MnO₆Pt₂ in P3̄1m, No. 162 by hybrid DFT (HSE06) -> high-frequency dielectric constant ε_∞ 10.1, RI 3.17, birefringence 0.040, optical reflectivity at photon energies below E_g 0.271, electronic polarizability α_e 16.3 Å³ per formula unit
Al₂MnO₈Te in Cmmm, No. 65 by hybrid DFT (HSE06) -> high-frequency dielectric constant ε_∞ 4.45, RI 2.11, birefringence 0.307, optical reflectivity at photon energies below E_g 0.127, electronic polarizability α_e 14.7 Å³ per formula unit